{"compound": "Al6AsP5", "space_group": "P31m", "method": "SevenNet-l3i5 (machine-learned potential)", "formation energy [eV per atom]": -0.61}
{"compound": "ordered Sc0.5In0.5N", "space_group": "Cmmm", "method": "PET-OMAD-S (machine-learned potential)", "formation energy [eV per atom]": -0.91}
{"compound": "ordered Ge1.5Si1.5N4", "space_group": "Pm", "method": "DFT-LDA", "remark": "doubtful: it includes the strain energy of another functional's geometry", "formation energy [eV per atom]": -0.95}
{"compound": "ordered Si1.5Sn0.5C", "space_group": "Cm", "method": "DFT (PBE)", "formation energy [eV per atom]": 0.55}